First-principles data

When a (100)-oriented surface of OsNiW [Ama2] (no spin) is calculated with DFT-r2SCAN, the specific surface energy is 2.86 J/m2.
We ran r2SCAN+rVV10 on orthorhombic caesium dihydrogen arsenate and found that its formation enthalpy is -1.51 eV/atom.